compound	symmetry	system	theory	remark	heat of formation [eV/atom]
Sr2ZrTiO6	I4/m	-	vdW-DF-cx	doubtful: it includes the strain energy of another functional's geometry	-3.4
cobalt metastannate	R32	-	rSCAN	doubtful: it includes the strain energy of another functional's geometry	-1.6
BiSb4Sc3Se4Te8	-	two-dimensional structure	MACE-MPA-0 (machine-learned potential)	-	-0.7
Ge3N3P5Sn3	P-6	-	r²SCAN	-	0.4
AuCuSn2	P-6m2	-	r²SCAN	-	-0.1
ordered Bi2Se1.5Te1.5	P2/m	-	PBE+D3(BJ)	-	-0.3
Al4As3InSb2	Cm	-	PBE+D3(BJ)	doubtful: it includes the strain energy of another functional's geometry	-0.2
GeO2Zn	Pm	-	DFT-LDA	doubtful: it includes the strain energy of another functional's geometry	-1.4
LaNaO6Sn2	I-42m	-	r²SCAN	-	-2.4
Na2NbO6Ta	R3	-	DFT-LDA	doubtful: it includes the strain energy of another functional's geometry	-2.9
N4O2Si2TiZr	P1	-	GGA-PBE	-	-1.7
AlAs3Ga3InP2	Cm	-	DFT-LDA	doubtful: it includes the strain energy of another functional's geometry	-0.3
CdSnTe3	R3m	-	PBE+D3(BJ)	doubtful: it includes the strain energy of another functional's geometry	-0.2
MoSe2Te2W	Pm	-	DFT-LDA	doubtful: it includes the strain energy of another functional's geometry	-0.3
Cd3Os4Si3	C2/m	-	PET-MAD-S 1.6 (machine-learned potential)	-	0.1
CoFeNiPt	Pmmm	-	PW91	doubtful: it includes the strain energy of another functional's geometry	-0.1
Ni2PdSi4Ti	Pm	-	LAK	doubtful: it includes the strain energy of another functional's geometry	-0.2
BiSb3Se2Te4	Pm	-	DFT-LDA	doubtful: it includes the strain energy of another functional's geometry	-0.2
Ge2Ni3Zn3	Pmm2	-	r²SCAN	-	0.0
GeHfSiZr	Pmn21	-	AM05	doubtful: it includes the strain energy of another functional's geometry	-0.9
Li2TiSiO5	P4/nmm	-	GGA-PBEsol	-	-2.8
Na4Ag4SeSTe2	I4mm	-	r²SCAN	doubtful: it includes the strain energy of another functional's geometry	-0.7
CsGaS2-mC16	-	-	rSCAN	doubtful: it includes the strain energy of another functional's geometry	-1.2
CaPbHf2O6	Pmm2	-	SevenNet-0+D3(BJ) (machine-learned potential)	-	-3.0
GeO8SiSn2	Immm	-	GGA-PBEsol	-	-1.7
A15 Zr3Au	Pm-3n	-	PET-MAD-S 1.6 (machine-learned potential)	-	-0.4
ordered CrBr2.5Cl0.5	-	two-dimensional structure	PW91	-	-1.0
ordered Ta0.5Nb0.5N	Imm2	-	GGA-PBE	-	-1.2
L10 PtZn	-	-	PET-OMAD-S (machine-learned potential)	-	-0.6
B3CCr3V	Amm2	-	GGA-PBEsol	-	-0.5
ordered Ta0.5Nb0.5Ru	P4/mmm	-	GGA-PBEsol	-	-0.3
Al4TaTi	Amm2	-	AM05	doubtful: it includes the strain energy of another functional's geometry	-0.3